[WC] Cu4Ni2Sn3Sb3 (space group R32, rhombohedral): DOS near E_F (about ±0.4 eV) = 0.411 states/eV per atom, maximum zone-centre phonon frequency ω_max of the modelled cell = 263.2 cm-1
[r2SCAN] Ca4N2ClI (space group R-3m, rhombohedral): total (electronic + ionic) dielectric constant = 13.1
[r2SCAN] Nb2ZrTiN4 (space group P3m1, trigonal), at the lattice parameters of Hf2ZrTiN4: ab-plane electron-phonon resistivity at 300 K = 79.06 μΩ cm, phonon-induced electrical resistivity in the c direction at 300 K = 46.03 μΩ cm, λ_e-ph = 0.330, electron mean free path (EMFP) at 300 K = 5.041 nm
[r2SCAN] Cu2HgSnSe2Te2 (space group C2, monoclinic): mean Se–neighbor distance (4 nearest neighbors) = 2.543 Å